First-principles data

trigonal LaTiNi₂Ge₂ (112̄0) (P3̄m1), film thickness 6.1 Å by TASK => electron work function 3.3 eV
hexagonal Ti₄InGeN₂ (112̄0) (P6̄m2), film thickness 4.5 Å by vdW-DF3-opt1 => electron work function 3.7 eV
trigonal Hf₄CN₃ (101̄0) (P3̄m1), film thickness 13.6 Å by HSE06 => electron work function 3.4 eV
MgZr2Pt (P4mm), (110) surface, 9.4 Å film by mBEEF => electron work function 3.9 eV